DFT results

crystal  theory  energy per unit interface area [J m⁻²]
Ru/H-terminated diamond(110) Schottky contact  r2SCAN  2.18
VNi2Ga/Cd2SeTe(110) Schottky contact  r2SCAN  0.87
ZrSi2/6H-SiC(0001) Schottky contact  r2SCAN  1.69
TiAl/AlAs(001) Schottky contact  r2SCAN  0.64
Zn/AlSb(110) Schottky contact  r2SCAN  0.72
HfZn2/α-Ga2O3(0001) Schottky contact  r2SCAN  -2.33
Eu/ZnO(0001) Schottky contact  r2SCAN  -5.08
Ti2Pd3/3C-SiC(110) Schottky contact  r2SCAN  1.55
CaBi2 on 3C-SiC(001)  r2SCAN  1.39
TiRu on GaP(001)  r2SCAN  1.04
TiN on InP(110)  r2SCAN  1.97
TiN/O-terminated diamond(111) Schottky contact  r2SCAN  -3.92
PdPb2 on Ge(001)  r2SCAN  0.57
Eu on Ga2AsP(110)  r2SCAN  -2.34
CaSi2/ZnO(000-1) Schottky contact  r2SCAN  -2.82
VNi3/Ga2AsSb(001) Schottky contact  r2SCAN  0.86
Cu/4H-SiC(000-1) Schottky contact  r2SCAN  1.82
RhGa/InGaP2(001) Schottky contact  r2SCAN  0.72
Mo3Ge/Cd2SeTe(110) Schottky contact  r2SCAN  1.58
TaC/GaSb(110) Schottky contact  r2SCAN  1.44
Pt7Cu on AlP(001)  r2SCAN  -0.82
VPt3/O-terminated diamond(110) Schottky contact  r2SCAN  -0.23
VCoSi/CdSe(10-10) Schottky contact  r2SCAN  1.42
Sr/InP(110) Schottky contact  r2SCAN  -2.64
RuAl/c-BN(001) Schottky contact  r2SCAN  4.02
YSi/AlGaN2(000-1) Schottky contact  r2SCAN  0.49
Nb5Si3/Si(001) Schottky contact, with segregated Mo  r2SCAN  1.34
TiZn3/4H-SiC(0001) Schottky contact  r2SCAN  1.39
Ca/AlSb(001) Schottky contact  r2SCAN  -2.48
YH2/GaAs(001) Schottky contact  r2SCAN  0.03
Pt2Ge on InGaP2(001)  r2SCAN  0.27
Gd/CdS(0001) Schottky contact  r2SCAN  -4.40